First-principles data

crystal, symmetry, case, theory, calculated band gap [eV]
Zr2Ti2VN5, R3m, [11-20]–[0001] shear strain: +3%, PBEsol, 0.00